| Formula | System | Method | Remark | Defect level (0/-1) above E_V of a-Al₂O₃ [eV] |
|---|---|---|---|---|
| near-interfacial V_O defect with one H atom added, a-Al₂O₃ on a-SiO₂ | 2.6 Å into the amorphous Al2O3 from interface 1 | r²SCAN | one site in one model; a metastable level in HSE06; the glass itself may hold the carrier; includes a wider rearrangement of the stack; an unsure charge correction; the same calculation in HSE06 missed its lab check | 3.48 |